Simulation summary

a near-interface V_P at the Al$_{2}$O$_{3}$/InP(001) interface, In-terminated (1.9 Å into the InP from interface 2, the lower cation-terminated (001) face of InP against Al2O3, at a site bonded to 4 In) was studied in HISS (remark: one site in one model; one charge is only metastable; the same calculation in HSE06 missed its lab check), where its transition level above valence band of InP (-1/-2) equals 2.12 eV and its transition level above valence band of InP (-2/-3) equals 2.04 eV.
Within DFT-HSE06, an O-vacancy defect close to the HfO$_{2}$-on-InP(001) interface (InP termination: In) (1.2 Å into the amorphous HfO2 from interface 1, the upper cation-terminated (001) face of InP against HfO2, at a site bonded to 2 Hf + 1 In) (remark: one site in one model; a metastable level; a nearby site is lower; a lower state of another sort isn't counted; a lower structure may be missing; this method missed its lab check) is found to have a transition level above valence band of InP (+2/+1) of 1.16 eV, a transition level below conduction band of InP (+2/+1) of 0.16 eV, a transition level above valence band of amorphous HfO2 (+2/+1) of 2.90 eV and a transition level below conduction band of amorphous HfO2 (+2/+1) of 2.66 eV.